Simulation summary

When a regular Si atom (as a self-trapping site) near the interface of HfO2/SiO2 on Si0.75Ge0.25(001) strained to Si (2.4 Å deep in a-SiO2 from interface 1 (top (001) surface of Si0.75Ge0.25), 4-fold O-coordinated site) is calculated with r²SCAN (remark: one site in one model; shallow levels aren't counted), the stable charge across the gap of Si0.75Ge0.25 is 0.00 e. When In on Si's site near the interface of pseudomorphic Si0.75Ge0.25 on Si(001) (in the Si0.75Ge0.25, 3.4 Å away from interface 1) is calculated with HSE (remark: one site in one model; shallow levels aren't counted), the stable charge across the gap of Si0.75Ge0.25 is -1 e. When an O vacancy near the interface of SiO2 on Si0.75Ge0.25(001) at the in-plane lattice constant of Si (distance to interface 1 = 0.4 Å, in a-SiO2, Si coordination number 2) is calculated with HISS (remark: one site in one model; shallow levels aren't counted), the stable charge across the gap of Si0.75Ge0.25 is 0.00 e.